With SevenNet-l3i5 (machine-learned potential), we obtain for Ta3CN2 [Cm] a formation energy of -0.9 eV per atom. Calculations on MgZnO2 [P3m1] with DFT (PBEsol) yield a formation energy of -2.1 eV per atom.